Calculated properties

Ru [P63/mmc], cleavage through a sheet of interstitial C in the (0001) plane, 3.95 C per nm² or 1 per 4 primitive cells of the plane, neutral cell, cut between atomic planes 2.13 Å apart / RPBE on rescaled r2SCAN geometries (remark: not checked against measurements) / change in relaxed cleavage energy per carbon atom (energy of segregation from the crystal to the cleaved surface, negative means embrittlement): -1.55 eV / relative change in relaxed cleavage energy compared with the pristine crystal: -19.6 % / relaxed cleavage energy (sum over both faces): 3.91 J/m^2
Al [#225], decohesion at a (111) layer of interstitial carbon atoms, C areal density 3.63 nm⁻², i.e. 1 per 4 in-plane primitive cells, uncharged cell, interlayer spacing 2.30 Å at the cut / r2SCAN+rVV10 on r2SCAN geometries (remark: not checked against measurements) / change in relaxed cleavage energy per carbon atom (energy of segregation from the crystal to the cleaved surface, negative means embrittlement): -0.15 eV / relative change in relaxed cleavage energy compared with the pristine crystal: -4.0 % / relaxed cleavage energy (sum over both faces): 2.12 J/m^2